First-principles data

1. the gas-phase dissociative electron attachment e⁻ + CoOI → CoI⁻ + O: B2GP-PLYP-D3(BJ)//ωB97X-D3(BJ) (remark: not checked against measurements; a ground state's spin is unsure) thermochemical threshold energy at 0 K 3.06 eV
2. dissociative electron attachment to gas-phase SbH2(NH2) yielding SbH(NH2)⁻ + H: ωB97M-V//ωB97X-D3(BJ) (remark: not checked against measurements) thermochemical threshold energy at 0 K 1.64 eV
3. gas-phase dissociative ionization e⁻ + Fe(acac) → Fe + acac⁺ (rearranged) + 2 e⁻, acac: acetylacetonato: B2GP-PLYP-D3(BJ)//ωB97X-D3(BJ) (remark: not checked against measurements; a ground state's spin is unsure) thermochemical threshold energy at 0 K 11.78 eV
4. dissociative electron attachment to gas-phase MoCl4I yielding MoCl4⁻ + I: ωB97M-V//ωB97X-D3(BJ) (remark: not checked against measurements; unsure, as CCSD(T) disagrees) thermochemical threshold energy at 0 K -2.58 eV